Q: What does DFT-r2SCAN give for Li₁₆Ta₂ON₈ (R3̄)?
A: The bulk modulus is 88 GPa.